First-principles data

Task: estimate the PBE0@PBE result for BaSrZr2O6 (space group I-42m).
Answer: computed smallest direct gap 6.170 eV

Q: What does DFT (r2SCAN) give for Ca4In2O (space group I41/amd)?
A: The volume is 23.9 Å³/atom.

Task: estimate the PBEsol+SOC result for the (111) face of Cs2UBr6 (space group Fm-3m) (19.1-Å-thick slab) (remark: doubtful: differences from other cells or methods may come from unequal k-meshes, smearings or other settings).
Answer: net moment 0.17 μB/atom

Q: What does PBEsol0 give for F substituting for O (2-fold site) in Ba5Cr5O14 (space group P-3m1) (1 in 14) (remark: not the ground state)?
A: The computed widest gap near the Fermi level is 2.846 eV, the computed gap between filled and empty levels is 2.846 eV, the net spin moment of the cell is 13 μB and the largest spin moment on one atom is 2.555 μB.